DFT results

formula & space group & theory & unscreened free-electron (Drude) plasma energy [eV] & minimum principal-axis bare plasma energy ħω_p,min [eV] & lowest plasmon energy [eV] & plasmonic figure of merit −ε′/ε″ at 633 nm & solar absorptance of an opaque sample [%] & T$_{lum}$ (film thickness 10 nm) [%] \\
\hline
Ge6 Ho2 Pd1 & Amm2 & r²SCAN & 4.15 & 2.47 & 15.76 & 0.12 & 38 & 22 \\